Simulation summary

At the GGA-PBEsol level, La2ScTe in R-3m shows a softest optical mode frequency at q = 0 (negative if unstable) of 77.65 cm⁻¹.

At the PET-OMat-S (machine-learned potential) level, LiNbPtZn in F-43m shows an average volume per atom of 14.9 Å^3/atom.

At the GGA-PBEsol level, W2Fe3As in P63/mmc shows a calculated density of 13.72 g/cm^3, an average nearest-neighbor distance ⟨dNN⟩ of 2.447 Å, a unit-cell parameter a of 4.761 Å, a c of 7.524 Å and an average nearest-neighbor distance at the 6-coordinate As site of 2.362 Å.

At the WC level, UPt4Ag in F-43m (remark: doubtful: the cells may be in different spin or electronic states, so their differences needn't come from the stated change) shows a density of states within about 0.2 eV of the Fermi energy of 1.225 states/eV per atom.

According to HSE, Ni3AgSn2Sb in Cm has a bulk modulus of 105 GPa.

Experiment gives unstrained Ag2SiS3 (monoclinic, P21/c) a density of 4.3988 g/cm³ (calculated from X-ray cell). According to r²SCAN, Ag2SiS3 in P21/c (+1% biaxial strain in the (001) plane) has a unit-cell parameter a of 6.696 Å, a unit-cell parameter b of 6.714 Å, a c of 13.17 Å, a calculated density of 4.357 g/cm^3, an average nearest-neighbor distance ⟨dNN⟩ of 2.263 Å and a shortest S–neighbor distance in the first coordination shell of 2.093 Å.

According to r²SCAN, enargite-type Cu3PSe4 (uniaxial [100] strain of +2%) has a maximum first-shell bond length around phosphorus of 2.289 Å and a strain averaged over the two transverse directions of -0.572 %.

At the r²SCAN level, NiIn4Ag in P4/mmm (+1% biaxial strain in the (001) plane) shows an average volume per atom of 20.8 Å^3/atom.